{"compound": "orthorhombic Ti3MoCo2Si3", "space_group": "Amm2", "system": "biaxially strained by +2% in the (001) plane", "method": "DFT (PBEsol)", "density of states N(E) averaged over approximately EF ± 0.2 eV [states/eV per atom]": 0.606, "elastic strain energy [meV per atom]": 11.40, "mean biaxial stress (tension positive) [GPa]": 6.598}
{"compound": "trigonal Co7Ni2Cu", "space_group": "P3m1", "system": "under 12 GPa", "method": "DFT (PBEsol)", "density of states N(E) averaged over approximately EF ± 0.2 eV [states/eV per atom]": 0.845, "spin polarization ratio near the Fermi energy [%]": -61.78, "largest single-site spin moment (m_max) [μB]": 1.549}
{"compound": "orthorhombic SrMg2Pd", "space_group": "Cmcm", "method": "MS-B86bl", "density of states N(E) averaged over approximately EF ± 0.2 eV [states/eV per atom]": 0.595}
{"compound": "cubic VNi", "space_group": "Pm-3m", "method": "rev-vdW-DF2+SOC", "density of states N(E) averaged over approximately EF ± 0.2 eV [states/eV per atom]": 1.743, "largest single-site spin moment (m_max) [μB]": 0.807, "maximum absolute local orbital moment [μB]": 0.015}
{"compound": "NaCl-type yttrium arsenide", "system": "using the NpAs cell parameters", "method": "r2SCAN meta-GGA", "density of states N(E) averaged over approximately EF ± 0.2 eV [states/eV per atom]": 0.072}
{"compound": "tetragonal Cu4Si", "space_group": "I4/m", "system": "uniaxially strained by +1% along [110], zero transverse strain", "method": "DFT (PBEsol)", "density of states N(E) averaged over approximately EF ± 0.2 eV [states/eV per atom]": 0.260, "elastic strain energy [meV per atom]": 0.933, "axial stress under uniaxial loading (tensile positive) [GPa]": 2.528}
{"compound": "cubic Au2CuIn", "space_group": "Fm-3m", "method": "optB88-vdW", "density of states N(E) averaged over approximately EF ± 0.2 eV [states/eV per atom]": 0.268, "mean carrier speed at the Fermi energy [10⁵ m/s]": 13.16}
{"compound": "Ag7Pb3", "space_group": "C2/m", "method": "HSE06 hybrid DFT", "density of states N(E) averaged over approximately EF ± 0.2 eV [states/eV per atom]": 0.294}
{"compound": "rhombohedral Pb2MnTe4", "space_group": "R-3m", "method": "vdW-DF-cx", "density of states N(E) averaged over approximately EF ± 0.2 eV [states/eV per atom]": 0.488, "spin polarization ratio near the Fermi energy [%]": 55.50, "largest single-site spin moment (m_max) [μB]": 3.990}
{"compound": "CaIr2In2", "space_group": "I4/mmm", "system": "+3% uniaxial strain along [001]", "method": "WC", "density of states N(E) averaged over approximately EF ± 0.2 eV [states/eV per atom]": 0.474}
{"compound": "trigonal TaWCN", "space_group": "P3m1", "method": "DFT (PBEsol)", "density of states N(E) averaged over approximately EF ± 0.2 eV [states/eV per atom]": 0.392}
{"compound": "orthorhombic Ti2Si", "space_group": "Cmcm", "system": "using the Ti2Ga cell parameters", "method": "DFT (PBEsol)", "density of states N(E) averaged over approximately EF ± 0.2 eV [states/eV per atom]": 0.933}
{"compound": "hexagonal Ir6Ge2Si", "space_group": "P-62m", "method": "HSE06 hybrid DFT", "density of states N(E) averaged over approximately EF ± 0.2 eV [states/eV per atom]": 0.357}
{"compound": "Ge2HgS2Te", "space_group": "P-3m1", "system": "at 1.5 GPa", "method": "DFT (PBEsol)", "density of states N(E) averaged over approximately EF ± 0.2 eV [states/eV per atom]": 0.182}
{"compound": "tetragonal Ru4Pd4Ni", "space_group": "I4/mmm", "method": "DFT (PBEsol)", "density of states N(E) averaged over approximately EF ± 0.2 eV [states/eV per atom]": 1.425}
{"compound": "La4PdAg3", "space_group": "Pmm2", "system": "+1.5% biaxial strain in the (001) plane", "method": "r2SCAN meta-GGA", "density of states N(E) averaged over approximately EF ± 0.2 eV [states/eV per atom]": 0.906, "elastic strain energy [meV per atom]": 1.445, "mean biaxial stress (tension positive) [GPa]": 0.667}
{"compound": "WC-type vanadium carbide", "method": "PBEsol+SOC", "density of states N(E) averaged over approximately EF ± 0.2 eV [states/eV per atom]": 0.858, "largest single-site spin moment (m_max) [μB]": 0.495, "maximum absolute local orbital moment [μB]": 0.012}
{"compound": "tetragonal Pd4Ag2ZnHg", "space_group": "P4/mmm", "method": "WC", "density of states N(E) averaged over approximately EF ± 0.2 eV [states/eV per atom]": 0.257}
{"compound": "tetragonal HfPd2In", "space_group": "P4/mmm", "system": "biaxially strained by -0.8% in the (001) plane", "method": "r2SCAN meta-GGA", "density of states N(E) averaged over approximately EF ± 0.2 eV [states/eV per atom]": 0.459, "mean carrier speed at the Fermi energy [10⁵ m/s]": 4.535, "elastic strain energy [meV per atom]": 1.447, "mean biaxial stress (tension positive) [GPa]": -1.442}
{"compound": "Fe2Co3Pd2", "space_group": "C2/m", "method": "HSE12s", "density of states N(E) averaged over approximately EF ± 0.2 eV [states/eV per atom]": 0.309, "spin polarization ratio near the Fermi energy [%]": -36.08, "largest single-site spin moment (m_max) [μB]": 3.397}
{"compound": "tetragonal VNbWRu3", "space_group": "P4mm", "system": "(001) plane strained biaxially by +1.6%, remaining dimensions unchanged", "method": "DFT (PBEsol)", "density of states N(E) averaged over approximately EF ± 0.2 eV [states/eV per atom]": 0.972, "elastic strain energy [meV per atom]": 12.31, "mean biaxial stress (tension positive) [GPa]": 8.582}
{"compound": "CaNi2Ga", "space_group": "P63/mmc", "system": "on the lattice of LaNi2Ga", "method": "DFT (PBEsol)", "density of states N(E) averaged over approximately EF ± 0.2 eV [states/eV per atom]": 0.636}
{"compound": "SrPt4Sn", "space_group": "F-43m", "method": "r2SCAN meta-GGA", "density of states N(E) averaged over approximately EF ± 0.2 eV [states/eV per atom]": 0.553}
{"compound": "trigonal Mg2ScAs2", "space_group": "P-3m1", "system": "biaxially strained by -3% in the (10-10) plane", "method": "SG4", "density of states N(E) averaged over approximately EF ± 0.2 eV [states/eV per atom]": 0.434}